[DD-r2SCAN] ZnSe, complex formed by a vacant selenium site and indium replacing zinc (Va_Se–In_Zn), in its lowest form at each charge (remark: the pair may not be bound; not checked against measurements): trace of the relaxation volume tensor for q = +3, EF at the VBM = 40.0 Å3, relaxation volume of the defect with charge +3, electron chemical potential at the CBM = 73.6 Å3, sensitivity of the defect formation energy to biaxial tensile strain in the (001) plane, charge state +3, electron chemical potential at the VBM = -138 meV/%, strain derivative of the defect formation energy for uniaxial stress along [110] (tensile strain positive), charge state +3, EF at the VBM, minimum over defect orientations = -71 meV/%, maximum strain derivative of the defect formation energy over orientations, uniaxial tension along [110], charge state +3, Fermi level at the VBM = -68 meV/%
[harmonic transition-state theory on rev-vdW-DF2] MoF5(ads) → MoF4(ads) + F(ads) on tetragonal MoSi2(110) (Mo/Si termination) (remark: this method missed its lab check on barriers; it probably has a faster way to split): log10(k1/s⁻¹), forward step, T = 200 °C = 8.6, log10(k1/s⁻¹), forward step, T = 300 °C = 9.4, log10(k1/s⁻¹), forward step, T = 400 °C = 10.0, log10 of the reverse rate constant in s⁻¹ at 300 °C, per site at unit coverages = 3.3, common logarithm of the reaction probability per molecule striking the surface from the gas at 300 °C = 0.0
[PW6B95-D3(BJ)//ωB97X-D3(BJ)] reactant complex of the gas-phase abstraction Cu(P(CH3)3)Cp + O → Cu(P(CH2)(CH3)2)Cp + OH, triplet (remark: not checked against measurements): enthalpy at 298 K with respect to the infinitely separated reactants = -145.9 kJ mol⁻¹
[LAK with a full core hole on r2SCAN geometries] amorphous In-Ga oxide (In:Ga = 1:5), O atom (neighbours Ga at 1.88 Å (which has 4 O), Ga at 1.89 Å (4 O), Ga at 1.98 Å (4 O); 2.21 Å from the defect) at an O vacancy (charge +2; the missing O was bonded to 1 In and 2 Ga; nearest metals Ga at 2.1 Å, Ga at 2.4 Å, In at 2.5 Å, Ga at 3.6 Å and Ga at 3.6 Å), 1 eV broadening, energy scale calibrated to ZnO's measured peak (remark: not checked against measurements; a learned potential made the glass; includes a lasting rearrangement of the glass): peak absorption cross section at the oxygen K edge (1st peak out of 2) = 1.20 Mb, oxygen K-edge photoabsorption cross section at peak 2 of 2 = 0.85 Mb